Simulation summary

| Formula | Space group | System | Method | Remark | Result |
|---|---|---|---|---|---|
| Al6Re | Cmcm | jump of one host Al atom into a neighboring Al vacancy, 2.51 Å jump with fractional vector 0, -0.26, -0.2, from the 8f Al site to an equivalent one | RPBE + a wind-force scattering model | the same calculation in r2SCAN missed its lab check; the calculated sign isn't robust; its sign is often wrong in transition metals | electron-wind coefficient K = Z*_wind ρ for current along the jump (negative for a push along the electron flow) -13 μΩ·cm |
| C2* → 2 C* on the Al/Ni-terminated NiAl(110) surface | - | - | r2SCAN+rVV10//rev-vdW-DF2 | not checked against measurements | reaction energy E_rxn, non-interacting separate adsorbates 0.20 eV |
| hydrogenated amorphous silicon nitride (SiN:H) with 20% H (modelled as Si44N62H26) | - | one CH4 molecule, at one cell's bottleneck, in a ring of 6 Si and 6 N atoms, centred 1.77 Å from the nearest atom of the undisturbed glass, closest contact H to H 1.62 Å | r2SCAN+rVV10 | not checked against measurements; the glass is a bond-switching model | permeation barrier (highest point on the lowest-barrier path through the glass, relative to the free gas) 3.77 eV; overall diffusion barrier along the optimal minimum-energy path (MEP) through the glass, referenced to the lowest-energy site 3.38 eV; zero-point vibrational energy correction to the permeation barrier height 0.19 eV |
| gas-phase reaction GaCl2Br → GaClBr + Cl | - | - | r2SCAN-D4//PBE0-D3(BJ) | not checked against measurements | bond-breaking enthalpy at 298 K 392.3 kJ mol⁻¹ |
| bare Co(0001) | - | surface Co atom (bonded to 9 Co, and to F and Mo of the adsorbate; level with the adsorbate-free surface's top heavy atom) beside reacted MoF6 (split into F5Mo (on Co) and F (on Co)), coverage 1.19 per nm² | r2SCAN+rVV10 | other products may be lower | shortest Co–Co bond length 2.34 Å; longest Co–Co bond length 2.56 Å; Co(surface)-F(adsorbate) bond distance 2.19 Å; Co(surface)-Mo(adsorbate) bond distance 2.46 Å |
| the bcc Mo(110) / 3.6 H atoms per nm² / bcc Mo(110) junction | - | listed from the bottom up, close-packed rows parallel | LAK + Landauer transport | the same calculation in r2SCAN missed its lab check on sharp joins of pure metals; an idealized interface | specific resistance 0.120 fΩ m²; ⟨R⟩, average electron reflection probability 11.8 %; Landauer conductance per unit cross-sectional area 0.9843 ×10¹⁵ S/m² |
| amorphous In-Ga-Zn oxide (In:Ga:Zn = 4:2:3) | - | In atom (bonded to 5 O; 3.36 Å from the defect) at interstitial H (charge +1; as a hydroxyl; nearest metals Zn at 2.3 Å, Zn at 2.6 Å, Zn at 2.7 Å, In at 2.8 Å and In at 2.8 Å) | r2SCAN meta-GGA | such values missed their lab check, which had only other elements; a learned potential made the glass; the sign means little, as η is near 1 | nuclear quadrupole interaction constant C_Q(¹¹⁵In) 194 MHz; EFG asymmetry parameter η 0.93 |
| amorphous InGaZnO_x (In/Ga/Zn molar ratio 1/1/2) | - | O atom (bonded to 1 In, 1 Ga and 2 Zn; to 1 In, 1 Ga and 1 Zn without the defect; 2.85 Å from the defect) at an O vacancy (charge 0; the missing O was bonded to 2 Ga and 1 Zn; nearest metals Ga at 1.4 Å, Ga at 1.4 Å, Zn at 2.1 Å, In at 3.1 Å and Zn at 3.2 Å) | HSE06 on r2SCAN geometries | such values missed their lab check; a learned potential made the glass | ¹⁷O quadrupole coupling constant (C_Q) 2.39 MHz |